At the HSE06 hybrid DFT level, a substitutional In impurity at the Ga site (In<sub>Ga</sub>) (site 1 of 3) in La-Au-Zn-Ga compound La<sub>2</sub>Au<sub>3</sub>ZnGa<sub>4</sub> (No. 115) (1 in 16) shows a DOS within ~0.4 eV of E<sub>F</sub> of 0.367 states/eV per atom.
According to r2SCAN meta-GGA, the Co-Ni-Ga compound CoNi<sub>2</sub>Ga<sub>6</sub> (No. 164) has a DOS within ~0.4 eV of E<sub>F</sub> of 0.488 states/eV per atom.
According to GGA-PBEsol, a substitutional Co impurity at the Pd site (Co<sub>Pd</sub>) (6-fold site) in La-Pd-Zn compound La<sub>6</sub>Pd<sub>13</sub>Zn<sub>4</sub> (No. 229) (1 in 26) has a DOS within ~0.4 eV of E<sub>F</sub> of 0.384 states/eV per atom.
According to r²SCAN+SOC, a substitutional In impurity at the Si site (In<sub>Si</sub>) in Ti<sub>5</sub>Ge<sub>2</sub>Si (No. 69) (1 in 4) has a DOS within ~0.4 eV of E<sub>F</sub> of 1.021 states/eV per atom.